{"compound": "P63/mmc Mo2GaC(10-12) on P4/nmm LaOCl(001)", "method": "r2SCAN+rVV10 with HSE06 band edges", "remark": "this method failed a lab check: a barrier's change between two metals on one substrate", "n-type Schottky barrier height [eV]": 1.30, "p-type Schottky barrier height [eV]": 4.30}
{"compound": "Pbca PdS2(001) on P63/mmc MoSe2(0001), fit 2", "method": "r2SCAN+rVV10 with HSE06 band edges", "VBM of PdS2 relative to MoSe2 [eV]": -0.0156, "CBM of PdS2 relative to MoSe2 [eV]": -0.511}